DFT results

compound	space group	system	functional	remark	result	measured
Ag$_{2}$Ni$_{3}$Sn$_{2}$ (010) surface	Cm, monoclinic	8.0 Å thick layer	LDA	doubtful: it includes the strain energy of another functional's geometry	surface energy σ 1.34 J/m2	-
Nb4CrN5	I4/mmm	-	vdW-DF-cx	not the ground state	average DOS within approximately ±0.2 eV of the Fermi level 0.449 states/eV per atom; near-E$_{F}$ spin polarization 7.60 %; maximum local spin moment 2.510 μB	-
Fe	Fm$\bar{3}$m, cubic	-	PBEsol	doubtful	maximum local spin moment 0.175 μB	Fe (γ (fcc), Fm-3m): ordered moment 0.7 μB (for Fe, approximate, metastable γ-Fe at low temperature)
CaMg$_{2}$Sb$_{2}$	P$\bar{3}$m1, trigonal	-	HSE06@PBE	-	calculated direct band gap 1.985 eV	-
α-HfNBr	-	$\mathrm{V_{Hf}}^{0}$, pure-element reservoirs, 24-atom supercell	SevenNet-l3i5 (machine-learned potential)	doubtful: it includes the strain energy of another functional's geometry	formation energy E$_{f}$ 10.52 eV	-
HfSeTe	P3m1, trigonal	ultrathin sheet, number of layers: 1	r2SCAN	-	average DOS within approximately ±0.2 eV of the Fermi level 0.136 states/eV per atom	-
LiAgF2	R-3m	(10-10) surface, 3.4 Å film	PBEsol	-	⟨d$_{NN}$⟩ 1.909 angstrom; film thickness t from the outermost nuclear positions 2.838 angstrom; minimum interatomic distance 1.781 angstrom	-
CuSn$_{3}$O$_{4}$	P4mm, tetragonal	-	rev-vdW-DF2	doubtful	average DOS within approximately ±0.4 eV of the Fermi level 0.188 states/eV per atom	-
In$_{2}$SeS	P3m1, trigonal	-	PBE+D3(BJ)	-	hole conductivity effective mass (directional harmonic mean) 0.171 m₀	-
epsilon-Au$_{3}$In (100) surface	-	9.4 Å thick layer	PBEsol	-	vacuum work function 4.92 eV	-
PbSb2O6-type CaSb2O6	P-31m	N substituting for O, 4.17% N	PBE	-	total magnetization of the cell 1 μB; maximum local spin moment 0.672 μB	-
CeCo2Si2	I4/mmm	neutral cobalt-on-cerium antisite defect, 25-atom cell, from the pure elements	PBEsol	-	formation energy E$_{f}$ 3.63 eV	-